First-principles data

## HfGeO4 [P-421m], (100) surface, 6.9 Å film
WC results
CBM depth below vacuum: 4.30 eV

## P3 Sc4 Se1 [Pm-3m, cubic]
AM05 results
near-Fermi-level density of states (DOS, window half-width ≈ 0.4 eV): 0.242 states/eV per atom

## kaolinite H4Al2Si2O9, sheet, 2 layers
rev-vdW-DF2 results
cleavage energy Ecl: 0.80 J/m2

## Bi1 Cs1 N1 [C2/m, monoclinic], C_N center, 1 in 8
PET-OMAD-S (machine-learned potential) results
substitution energy E_sub: 0.04 eV